| Formula | Symmetry | System | Functional | Result |
|---|---|---|---|---|
| Hg2MgZn3S6 | #8 | +4.5% shear deformation between [001] and [010] | r2SCAN meta-GGA | lowest optical phonon frequency at Γ (imaginary shown as negative) 19.38 cm-1 |
| CaNiC | #131 | - | SOGGA | lowest optical phonon frequency at Γ (imaginary shown as negative) 100.4 cm-1 |
| MgScCu | #189 | - | MACE-MPA-0 (machine-learned potential) | lowest optical phonon frequency at Γ (imaginary shown as negative) 93.59 cm-1 |
| Sr3Ti2GeO9 | #164 | - | MACE-MPA-0 (machine-learned potential) | lowest optical phonon frequency at Γ (imaginary shown as negative) 102.5 cm-1 |
| Sc3NiCu2 | #65 | 6 GPa | r2SCAN meta-GGA | lowest optical phonon frequency at Γ (imaginary shown as negative) 46.68 cm-1 |
| Sc2ZrIn | #123 | +2% (001) biaxial strain | HSE06 hybrid DFT | lowest optical phonon frequency at Γ (imaginary shown as negative) 113.0 cm-1 |
| beta-MoB | - | - | HSE06 hybrid DFT | lowest optical phonon frequency at Γ (imaginary shown as negative) 205.5 cm-1 |
| RuGe2 | #12 | -0.5% [100] uniaxial strain | PET-MAD-S 1.6 (machine-learned potential) | lowest optical phonon frequency at Γ (imaginary shown as negative) 104.0 cm-1 |
| InGaP2 | R3m | - | DFT (PBEsol) | lowest optical phonon frequency at Γ (imaginary shown as negative) 45.68 cm-1 |
| BeZnGe2As4 | #82 | +2.25% shear deformation between [100] and [001] | r2SCAN meta-GGA | lowest optical phonon frequency at Γ (imaginary shown as negative) 90.35 cm-1 |
| BaCaAg2Te2F2 | P4mm | - | DFT (PBEsol) | lowest optical phonon frequency at Γ (imaginary shown as negative) 51.64 cm-1; relative permittivity εr (electronic contribution, averaged over directions) 6.891; isotropically averaged refractive index n(λ → ∞) 2.625 |
| YPtAs | P63mc | - | HSE06 hybrid DFT | lowest optical phonon frequency at Γ (imaginary shown as negative) 64.41 cm-1 |
| CdZn3Se4 | #160 | +1.2% (11-20) biaxial strain | HSE06 hybrid DFT | lowest optical phonon frequency at Γ (imaginary shown as negative) 36.30 cm-1 |
| HfPdGeSi | #31 | - | HSE06 hybrid DFT | lowest optical phonon frequency at Γ (imaginary shown as negative) 69.17 cm-1 |
| Cu2TeI6 | #148 | - | rVV10 | lowest optical phonon frequency at Γ (imaginary shown as negative) 32.48 cm-1 |
| PdGe | #198 | - | r2SCAN meta-GGA | lowest optical phonon frequency at Γ (imaginary shown as negative) 62.06 cm-1 |